DFT results

Within r2SCAN+rVV10, BaSe3 (No. 113) is found to have a phonon frequency ω of the strongest Raman-active mode with ω > 50 cm⁻¹ of 239 cm-1, a Raman efficiency of the most intense line above 50 cm⁻¹ of 8821.1 10⁻⁹ per cm and steradian, a combined scattering efficiency of all Raman peaks above 50 cm⁻¹ (longitudinal optical phonons omitted) of 19978.9 10⁻⁹ per cm and steradian, an area fraction of the strongest peak in the Raman spectrum of 44 % and a maximum phonon frequency ω_max at the Gamma point (no NAC) of 253 cm-1.